Crystal  Space group  Case  Theory  Computed VBM–CBM gap [eV]
CaGe2O5  P-1  at 12 GPa  DD-RSH-CAM  7.1
triclinic C12H24N2Te2  P-1  -  evGW@r²SCAN  3.7